| formula | system | method | remark | result |
|---|---|---|---|---|
| surface reaction Ta(CH₃C(CH₂)CH₃)Cl₄(ads) → TaCl₄(ads) + CH₃C(CH₂)CH₃(ads) on Al-terminated Al₃Ta(110) | - | harmonic transition-state theory on RPBE//rev-vdW-DF2 | the program warned about an electronic state | log₁₀(k_−1/s⁻¹), reverse step, per site with θ = 1 for each reacting adsorbate, T = 300 °C -0.1 |
| BH₃* → BH₂* + H* on Rh(111) precovered with 7.0 Cl/nm² | surface cell area 1.01 nm² | harmonic transition-state theory on rev-vdW-DF2 | this method missed its lab check on clean surfaces' barriers | log₁₀(k_−1/s⁻¹), reverse step, per site with θ = 1 for each reacting adsorbate, T = 300 °C 10.0 |
| reaction Ru(tmm)(CO)3* + O* → Ru(CH2C(CH)CH2)(CO)3* + OH* on Ru(0001) | tmm: trimethylenemethane | harmonic transition-state theory on optB88-vdW//rev-vdW-DF2 | the same calculation in rev-vdW-DF2 missed its lab check on barriers; a ligand is bound by another atom than usual | log₁₀(k_−1/s⁻¹), reverse step, per site with θ = 1 for each reacting adsorbate, T = 300 °C -1.2 |
| the reaction Mo(HCl)(NH)Cl4* → Mo(NH)Cl4* + HCl* on Mo/N-terminated β-Mo2N(001) | - | harmonic transition-state theory on r²SCAN+rVV10//rev-vdW-DF2 | the same calculation in rev-vdW-DF2 missed its lab check on barriers | log₁₀(k_−1/s⁻¹), reverse step, per site with θ = 1 for each reacting adsorbate, T = 300 °C -6.9 |
| reaction Ti(cyclo[CCHCHCHCH])(Cp)* → Ti(Cp)* + cyclo[CCHCHCHCH]* on Si-terminated C54-TiSi2(111) | - | harmonic transition-state theory on r²SCAN+rVV10//rev-vdW-DF2 | the same calculation in rev-vdW-DF2 missed its lab check on barriers; the surface itself rearranges | log₁₀(k_−1/s⁻¹), reverse step, per site with θ = 1 for each reacting adsorbate, T = 300 °C 4.2 |
| reaction Al(CH₃)₂Cl* + RhF₆* → Al(CH₃)₂ClF* + RhF₅* on the Al/Rh-terminated RhAl(110) surface | - | harmonic transition-state theory on optB88-vdW//rev-vdW-DF2 | the same calculation in rev-vdW-DF2 missed its lab check on barriers; no saddle, as the path falls straight to the products; further bonds break past the saddle | log₁₀(k_−1/s⁻¹), reverse step, per site with θ = 1 for each reacting adsorbate, T = 300 °C -23.4 |
| reaction Al(CH₃)₂Cl* + CoCl₂* → Al(CH₃)₂Cl₂* + CoCl* on the Al/Co-terminated CoAl(110) surface | - | harmonic transition-state theory on r²SCAN+rVV10//rev-vdW-DF2 | the same calculation in rev-vdW-DF2 missed its lab check on barriers; a bond is so stretched that an adsorbate may be little more than its pieces; a pose with a barely broken bond is lower; the energy of spin polarization is rev-vdW-DF2's; the program warned about an electronic state; close to its periodic image, so may depend on the cell's size; may be too high, as its change with spin is borrowed; only an estimate, as no saddle converged; the slab's lower magnetic state isn't used | log₁₀(k_−1/s⁻¹), reverse step, per site with θ = 1 for each reacting adsorbate, T = 300 °C 3.3 |
| SiH₄* → SiH₃* + H* on Mo(321) | - | harmonic transition-state theory on RPBE//rev-vdW-DF2 | the path may rise further; it probably has a faster way to split; only an estimate, as no saddle converged; a reactant or product has no intact minimum | log₁₀(k_−1/s⁻¹), reverse step, per site with θ = 1 for each reacting adsorbate, T = 300 °C 3.8 |
| SiCl(CH₃)₃* → Si(CH₃)₃* + Cl* on Ni(111) | - | harmonic transition-state theory on RPBE//rev-vdW-DF2 | - | log₁₀(k_−1/s⁻¹), reverse step, per site with θ = 1 for each reacting adsorbate, T = 300 °C 1.4; log10 γ at 300 °C, γ = reaction probability per gas-surface collision -16.6 |
| Ru(C₂H₄)Cl₃(ads) → RuCl₃(ads) + C₂H₄(ads) on RuAl(100) with Al termination | - | harmonic transition-state theory on RPBE//rev-vdW-DF2 | a bond is so stretched that an adsorbate may be little more than its pieces | log₁₀(k_−1/s⁻¹), reverse step, per site with θ = 1 for each reacting adsorbate, T = 300 °C 6.9 |
| splitting of chemisorbed SiHI₃ into adsorbed SiHI₂ and an iodine adatom on Si-terminated CoSi₂(111) | - | harmonic transition-state theory on RPBE//rev-vdW-DF2 | - | log₁₀(k_−1/s⁻¹), reverse step, per site with θ = 1 for each reacting adsorbate, T = 300 °C -2.0; log10 γ at 300 °C, γ = reaction probability per gas-surface collision -12.8 |
| the reaction SiH2I2* → SiH2I* + I* on Cu(111) | - | harmonic transition-state theory on RPBE//rev-vdW-DF2 | it probably has a faster way to split | log₁₀(k_−1/s⁻¹), reverse step, per site with θ = 1 for each reacting adsorbate, T = 300 °C 10.8; log10 γ at 300 °C, γ = reaction probability per gas-surface collision 0.0 |
| the reaction C2H6* → C2H5* + H* on Si-terminated NbSi2(10-12) | - | harmonic transition-state theory on RPBE//rev-vdW-DF2 | - | log₁₀(k_−1/s⁻¹), reverse step, per site with θ = 1 for each reacting adsorbate, T = 300 °C 1.0; log10 γ at 300 °C, γ = reaction probability per gas-surface collision -15.4 |
| Al(C₂H₅)₃ + TiI₄ → Al(C₂H₅)₃I + TiI₃ reaction with all species adsorbed on Al-terminated Al₃Ti(110) | - | harmonic transition-state theory on rev-vdW-DF2 | this method missed its lab check on barriers; only an estimate, as no saddle converged; a reactant or product has no intact minimum | log₁₀(k_−1/s⁻¹), reverse step, per site with θ = 1 for each reacting adsorbate, T = 300 °C 8.4 |
| reaction cyclo[C(CCH)CCHCHCH]* → cyclo[C(C)CCHCHCH]* + CH* on Ni/Si-terminated NiSi(111) | - | harmonic transition-state theory on r²SCAN+rVV10//rev-vdW-DF2 | the same calculation in rev-vdW-DF2 missed its lab check on barriers; the surface itself rearranges; a much lower path may exist | log₁₀(k_−1/s⁻¹), reverse step, per site with θ = 1 for each reacting adsorbate, T = 300 °C -4.0 |
| the reaction CH2NH* → CHNH* + H* on Si-terminated TaSi2(10-12) | - | harmonic transition-state theory on rev-vdW-DF2 | this method missed its lab check on barriers | log₁₀(k_−1/s⁻¹), reverse step, per site with θ = 1 for each reacting adsorbate, T = 300 °C 7.0; log10 γ at 300 °C, γ = reaction probability per gas-surface collision 0.0 |
| the reaction SiHF3* → SiF3* + H* on Ru/Si-terminated CsCl-type RuSi(110) | - | harmonic transition-state theory on rev-vdW-DF2 | this method missed its lab check on barriers; the path may rise further; it probably has a faster way to split; only an estimate, as no saddle converged | log₁₀(k_−1/s⁻¹), reverse step, per site with θ = 1 for each reacting adsorbate, T = 300 °C 3.8; log10 γ at 300 °C, γ = reaction probability per gas-surface collision -1.9 |
| bond scission of adsorbed SiIOH that gives OH* and SiI* on Si-terminated MoSi₂(112) with the tetragonal crystal structure | - | harmonic transition-state theory on rev-vdW-DF2 | this method missed its lab check on barriers; the surface itself rearranges; no saddle, as the path falls straight to the products; further bonds break past the saddle | log₁₀(k_−1/s⁻¹), reverse step, per site with θ = 1 for each reacting adsorbate, T = 300 °C 9.6 |
| the reaction Al(CH3)Cl* → AlCl* + CH3* on W(110) | - | harmonic transition-state theory on r²SCAN+rVV10//rev-vdW-DF2 | the same calculation in rev-vdW-DF2 missed its lab check on barriers; the barrier may be far too high, as the path may not begin at the reactant's lowest pose | log₁₀(k_−1/s⁻¹), reverse step, per site with θ = 1 for each reacting adsorbate, T = 300 °C 4.1 |
| dissociation of adsorbed NH₃ to adsorbed NH₂ and H on Ir(111) with 3.1 preadsorbed acetylacetonate ligands per nm² | 1.61 nm² cell, acac: acetylacetonate | harmonic transition-state theory on rev-vdW-DF2 | this method missed its lab check on clean surfaces' barriers; the layer rearranges into a lower form than its reference; the layer has a lower arrangement that the search missed; the search may have missed a lower arrangement of the layer | log₁₀(k_−1/s⁻¹), reverse step, per site with θ = 1 for each reacting adsorbate, T = 300 °C 9.8 |
| elementary step *SiH₃OC(CH₃)(CHC(CH₃)(O)) → *acac + *SiH₃ over Si-terminated RhSi(011) (MnP-type cell with b < a < c) | acac: acetylacetonate | harmonic transition-state theory on RPBE//rev-vdW-DF2 | DFT didn't follow the whole path | log₁₀(k_−1/s⁻¹), reverse step, per site with θ = 1 for each reacting adsorbate, T = 300 °C 3.2; log10 γ at 300 °C, γ = reaction probability per gas-surface collision -10.5 |
| Ta(NH)Cl₄* → TaNCl₄* + H* on the N-terminated ε-TaN(101̄1) surface | - | harmonic transition-state theory on optB88-vdW//rev-vdW-DF2 | the same calculation in rev-vdW-DF2 missed its lab check on barriers; the barrier may be far too high, as the path may not begin at the reactant's lowest pose | log₁₀(k_−1/s⁻¹), reverse step, per site with θ = 1 for each reacting adsorbate, T = 300 °C -3.7 |
| scission of surface-bound C₂H₄ to 2 surface CH₂ on the silicon-terminated (112) facet of tetragonal WSi₂ | - | harmonic transition-state theory on rev-vdW-DF2 | this method missed its lab check on barriers; the surface itself rearranges | log₁₀(k_−1/s⁻¹), reverse step, per site with θ = 1 for each reacting adsorbate, T = 300 °C -0.4 |
| elementary step Al(CH₃)₂* + TiBr₄* → Al(CH₃)₂Br* + TiBr₃* on the Al-terminated (110) surface of γ-TiAl | - | harmonic transition-state theory on RPBE//rev-vdW-DF2 | may include the slab's own magnetism | log₁₀(k_−1/s⁻¹), reverse step, per site with θ = 1 for each reacting adsorbate, T = 300 °C 9.8 |